* PbS (110) [Fm-3m] on top of Bi2Al4O9 (100) [Pbam]: r2SCAN+rVV10 work of separation per unit area 0.796 J/m2, minimum atom–atom distance between film and substrate 2.16 Å, interface dipole potential 1.35 eV
* V (110) [Im-3m] on top of NbRuSb (110) [F-43m]: r2SCAN+rVV10 (remark: this method failed a lab check: work of separation) work of separation per unit area 4.58 J/m2
* a-Zr0.9Sn0.1O2/GaN heterojunction: DFT-r2SCAN (remark: a learned potential made the glass) density of the insulating layer 5.40 g/cm^3, optical dielectric constant of the insulator 4.48
* GaN (10-10) [P63mc] on top of MoTe2 (0001) [P63/mmc]: r2SCAN+rVV10 work of separation per unit area 0.489 J/m2, minimum atom–atom distance between film and substrate 3.28 Å, interface dipole potential 0.257 eV
* AlP/In0.0625Al0.9375As0.375P0.625 heterostructure grown on AlP(001): HSE06 with spin–orbit coupling conduction band offset Ec(In0.0625Al0.9375As0.375P0.625) − Ec(AlP) 0.0559 eV, valence band offset Ev(AlP) − Ev(In0.0625Al0.9375As0.375P0.625) -0.420 eV, theoretical bandgap of AlP 2.25 eV, theoretical bandgap of In0.0625Al0.9375As0.375P0.625 1.89 eV
* InI (001) [Cmcm]/ZrMo2O8 (001) [C2/c] interface: r2SCAN+rVV10 with HSE06 band edges valence band offset Ev(InI) − Ev(ZrMo2O8) 3.95 eV, conduction band offset Ec(InI) − Ec(ZrMo2O8) 1.04 eV
* Au (100) [Fm-3m] on top of KAuO2 (010) [Pmmm]: r2SCAN+rVV10 minimum atom–atom distance between film and substrate 3.33 Å, interface dipole potential 2.14 eV
* KErS2 (0001) [R-3m] on top of MoSe2 (0001) [P63/mmc], fit 2: r2SCAN+rVV10 work of separation per unit area 0.306 J/m2, minimum atom–atom distance between film and substrate 3.27 Å, interface dipole potential -2.84 eV
* NbAs (101) [I41md]/ZrO2 (101) [P42/nmc] stack, fit 3: r2SCAN+rVV10 with HSE06 band edges (remark: this method failed a lab check: a barrier's change between two metals on one substrate) n-type Schottky barrier height 1.53 eV, p-type Schottky barrier height 4.16 eV
* Bi (0001) [R-3m]/GeSe (100) [Pnma] stack: r2SCAN+rVV10 with HSE06 band edges (remark: this method failed a lab check: a barrier's change between two metals on one substrate) n-type Schottky barrier height 0.685 eV, p-type Schottky barrier height 0.647 eV
* chalcopyrite zinc silicon arsenide [#122]: DFT-HSE06 Nv*K* for holes (HSE06) 0.9, smallest principal hole effective mass (HSE06) 0.28 m₀, mh* in the heaviest direction (HSE06) 0.42 m₀, minimum vertical separation between the two highest valence bands near the VBM (HSE06) 0.05 eV, assured HSE06 complexity factor for holes 0.9, assured hole density-of-states effective mass (HSE06) 0.34 m₀
* Ge/Al0.5Ga0.5As heterostructure grown on Ge(110): HSE06 with spin–orbit coupling valence band offset Ev(Ge) − Ev(Al0.5Ga0.5As) 0.913 eV, theoretical bandgap of Ge 0.716 eV, theoretical bandgap of Al0.5Ga0.5As 1.94 eV
* MgI2 on PbI2: r2SCAN+rVV10 with HSE06 band edges conduction band offset Ec(MgI2) − Ec(PbI2) 1.78 eV
* PtO2 (100) [Pnnm] on top of SiC2N4 (100) [Pn-3m], fit 2: r2SCAN+rVV10 minimum atom–atom distance between film and substrate 1.68 Å
* MgO (001) (rock salt structure)–Ru (0001) interface: r2SCAN+rVV10 (remark: this method failed a lab check: a work of adhesion's change between two substrates) interface separation energy 0.850 J/m2, metal–substrate work of adhesion Wa (not exceeding 2σ_metal) 0.852 J/m2, Young's contact angle 137 degrees
* Pt (100) [Fm-3m] on top of SnO (001) [P4/nmm]: r2SCAN+rVV10 (remark: this method failed a lab check: work of separation) work of separation per unit area 2.86 J/m2